Calculated properties

Within GGA-PBEsol, a 3-atom W cluster on bare Si(100), with buckled dimers (p(2×2)) (lowest form found, unreacted with the surface) (remark: the same calculation in r2SCAN+rVV10 missed its lab check; an atom lies within the surface; may include a change of the surface itself; a cluster reacted with the surface in this method; the flat form isn't level) is found to have an energy per atom relative to the bulk metal of 2.04 eV and a binding energy per atom against free atoms (positive if bound) of 7.10 eV.